First-principles data

Within r2SCAN with half a core hole, an O atom (neighbours Ga at 1.86 Å (which has 4 O), In at 2.07 Å (6 O), In at 2.09 Å (6 O); 2.92 Å from the defect) at an O vacancy (charge +2; the missing O was bonded to 4 In; nearest metals In at 2.5 Å, In at 2.6 Å, In at 2.7 Å, In at 2.8 Å and Ga at 2.9 Å) in amorphous In-Ga mixed oxide with a molar In-to-Ga ratio of 3:1 (remark: such values missed their lab check; a learned potential made the glass) is found to have a shift of the onset of the O K-edge absorption (relative to the same atom without the defect) of -0.59 eV and a shift of the centroid of the O K-edge absorption (relative to the same atom without the defect) of 0.41 eV. Hf–N bond scission by HF(aq) in the Hf(OH)3-NH2 cluster model of an oxidized Hf nitride surface (3 additional explicit waters, etchant concentration 1 mol/L, via initial coordination of the entering group to the metal) was studied in LC-ωPBE-D3(BJ)/SMD//B3LYP-D4 (remark: this method missed its lab check; the change with temperature is unreliable; the metal has fewer neighbors than in many solids, so may react far more easily than its film; the metal may hold too few waters; ωB97M-V's barriers on metals are below measured ones), where its log10 of the Eyring rate per bond in s⁻¹ (80 °C, 1 mol/L of etchant) equals 4.2. an AbA–BcB–CaC–BcB–AbA-stacked 5-layer MoSe2 slab (stacking listed bottom to top, anions in uppercase) was studied in rev-vdW-DF2 (remark: not checked against measurements), where its valence band maximum relative to the vacuum above equals -5.147 eV and its conduction band minimum relative to the vacuum above equals -4.245 eV. The Li_Si defect in orthorhombic RhSi (Pnma) (chemical potentials bounded by the elemental phases or spontaneous vacancy formation, competing compounds not considered) was studied in DFT (r2SCAN) (remark: not checked against measurements), where its solution energy (Rh-rich, Li from bulk Li) equals -0.04 eV and its solution energy (Si-rich, Li from bulk Li) equals 1.65 eV. Within r2SCAN on HSE06 geometries, B on Al's site next to Si on Al's site in wurtzite AlN (P63mc) (charge 0, spin 1/2, about C1 symmetry, nucleus: B with 3 N at 1.59 Å and 1 Al at 2.46 Å, part of the defect and with the most spin) is found to have a quadrupole coupling eQVzz/h of ¹¹B of 0.05 MHz and a net spin on the atom (in its Voronoi cell) of 0.479 electrons. Within hybrid DFT (HSE06), a nearest-neighbor Al_Si–B_Si pair in orthorhombic Si2N2O (Cmc21) (charge 0, spin 1, about C1 symmetry, nucleus: N with 1 B at 1.58 Å, 1 Si at 1.77 Å and 1 Al at 1.93 Å, with the most spin) is found to have a principal ¹⁴N hyperfine value (smallest in size) of -5.63 MHz, a principal ¹⁴N hyperfine value (middle in size) of -5.76 MHz, a principal ¹⁴N hyperfine value (largest in size) of 52.9 MHz and a core-polarization part of the isotropic ¹⁴N hyperfine coupling of -19.5 MHz. Within LAK on r2SCAN geometries, an O atom (bonded to 3 In and 1 Zn; 3.44 Å from the defect) at an O vacancy with one H 2.8 Å away (charge -1; as H on metal; the missing O was bonded to 4 In; the metals nearest to the vacant site are In at 1.7 Å, In at 2.0 Å, In at 2.2 Å, In at 2.4 Å and Ga at 3.4 Å) in amorphous indium gallium zinc oxide with an atomic ratio of In:Ga:Zn = 3:2:1 (remark: such values missed their lab check; a learned potential made the glass; it may ionize in a larger cell; metals trap two of the electrons, and in HSE06 such forms are almost never as stable as charge +1) is found to have a quadrupole coupling C_Q of ¹⁷O of 2.26 MHz. Within HISS, interstitial O near the Al2O3–GaAs(001) interface (Ga-terminated GaAs) (1.0 Å into the amorphous Al2O3 from interface 2, the lower cation-terminated (001) face of GaAs against Al2O3, bonded to 1 Al + 2 Ga at charge +2, bonded to 1 Al + 2 Ga at charge -2) (remark: one site in one model; includes a wider rearrangement of the stack; the defect moves or rebonds away from this site; not converged with the cell's size; its depth differs with its charge; the same calculation in HSE06 missed its lab check) is found to have a transition level above valence band of GaAs (+2/0) of 0.21 eV.